trigonal IrO₂ (P3̄m1) was studied in r2SCAN (remark: the magnetic order is undecided), where its magnetic moment equals 0.13 μB/atom.
tetragonal AlTi₂O₅F (I4/m) was studied in r2SCAN, where its ΔHf equals -3.35 eV atom⁻¹.
Within r2SCAN+rVV10, monoclinic Cs₃Mg₂ZnAs₃ (C2/m) is found to have a ΔHf of -0.75 eV atom⁻¹.
ThMo6Se6S2 (R-3) was studied in r2SCAN+rVV10, where its K0 equals 100 GPa.
LiIn5Se8 (Pmma) was studied in r2SCAN+rVV10, where its computed minimum direct band gap equals 0.97 eV.
Va_S⁰ in tetragonal Sr₄GeS₂ (I4₁/amd) was studied in r2SCAN, where its change in net magnetic moment per vacancy equals 0.00 μ_B.
Within r2SCAN, TiNbC (P3m1) is found to have a crystallographic density Dx of 6.22 g/cm³, an E_hull (compound itself excluded from the hull) of 69 meV per atom, a cohesive energy (E_coh) of 6.87 eV atom⁻¹ and a total density of states (TDOS) at EF of 0.55 per eV per atom.
Within r2SCAN, the (011̄3) surface plane of trigonal NaHf₂NS₂ (P3̄m1) is found to have a specific surface energy of 0.83 J m-2.
Within r2SCAN, Hᵢ in orthorhombic La₁₂ScPd₁₁AgSn₁₁ (Amm2) is found to have a binding energy Eb of one inserted H atom of 1.05 eV, a volume change on inserting one H atom of 0.8 Å³ and a change in total cell magnetisation on addition of one hydrogen atom of -0.99 μ_B.
Within r2SCAN, hexagonal LaHf₂N₃ (P6₃/mmc) is found to have an E_surf for the lowest-energy termination of the most easily formed face of 1.70 J m-2 and a work function Φ for the most stable facet and termination of 3.11 eV.
Within r2SCAN, L12 Cu3Au (Pm-3m) is found to have a magnetic moment of 0.00 μB/atom.
Within r2SCAN+rVV10, Cs3Pd3In5 (P-6m2) is found to have a magnetic moment of 0.00 μB/atom.